Simulation summary

According to r2SCAN, TiHfN2 (space group P4/mmm) ([110] axis strained by +1.6%, remaining dimensions unchanged) has a computed band gap E_g of 0.0 eV. According to HSEsol, AgYTe2 (space group P-421m) has a computed band gap E_g of 1.5 eV. At the HSE06@PBE level, Ga2CS (space group R3m) shows a computed band gap E_g of 1.7 eV. According to HSE03, calcite-type FeCO3 (spin polarisation off) has a computed band gap E_g of 3.2 eV.